Computed values

| Compound | Symmetry | System | Method | Remark | Result |
|---|---|---|---|---|---|
| AlGa₂InAs₄ | P-42m | lead at the indium position, 1 in 4 | revTPSS | doubtful: it includes the strain energy of another functional's geometry | ΔE_sub 1.53 eV |
| CsPbCl2Br | Cmmm | Au substituting for Pb, 1 in 6 | LDA | doubtful | ΔE_sub 3.05 eV |
| Sn₄PtIr | P4/mmm | copper at the iridium position, 1 in 4 | HISS | doubtful | density of states N(E) averaged over approximately E_F ± 0.4 eV 0.233 states/eV per atom |
| nickel(II) telluride(11-20) slab | R3m | 10.3 Å film | HSE06 | - | theoretical bandgap 0.00 eV |
| L12 PdCo₃(111) slab | - | 8.3 Å film | AM05 | - | net magnetization 1.42 μB per atom |
| In6Al7 | R-3m | - | HSE06 | - | density of states N(E) averaged over approximately E_F ± 0.4 eV 0.350 states/eV per atom |
| CaCu6As2 | P4/mmm | neutral As interstitial, 36-atom cell | PBEsol | - | density of states N(E) averaged over approximately E_F ± 0.4 eV 0.324 states/eV per atom |
| TaRhCo4 | F-43m | - | r2SCAN | - | unit-cell parameter a 6.659 Å |